First-principles data

## Si4GeSn3 [Pmm2], -0.8% biaxial strain in the (010) plane
GGA-PBEsol results
lowest optical phonon at the zone centre (negative if imaginary): 56.53 cm⁻¹

## MgCo3Al2 [P4/mmm]
GGA-PBEsol results
lowest optical phonon at the zone centre (negative if imaginary): 155.3 cm⁻¹
resistivity from phonons at 300 K (in the basal plane): 4.167 μΩ cm
resistivity from phonons at 300 K (along c): 5.101 μΩ cm
electron-phonon coupling constant λ: 0.068
electrons' mean free path at 300 K: 33.94 nm

## Ta4WRe [P4/mmm]
r²SCAN results
lowest optical phonon at the zone centre (negative if imaginary): 73.15 cm⁻¹

## hexagonal MoP, uniaxial [1-100] strain of +2.4%, laterally clamped
DFT-LDA results
lowest optical phonon at the zone centre (negative if imaginary): 397.0 cm⁻¹